r²SCAN predicts that La6N3SeS2 [C2/m] has an interband ε2 (3 eV) of 3.8 and an interband ε2 (5 eV) of 7.8. r²SCAN gives GaMnV6 [Pm-3] an interband ε2 (3 eV) of 21 and an interband ε2 (5 eV) of 10. r2SCAN+U predicts that Mn2ZrNbO8 [Cmmm] has an interband ε2 (3 eV) of 4.5 and an interband ε2 (5 eV) of 7.2. r²SCAN predicts that Sc3Pd2Ag [P4/mmm] has an interband ε2 (0.5 eV) of 35, an interband ε2 (0.75 eV) of 21, an interband ε2 (1 eV) of 18, an interband ε2 (1.25 eV) of 9.0, an interband ε2 (1.5 eV) of 6.0 and an interband ε2 (2 eV) of 5.3.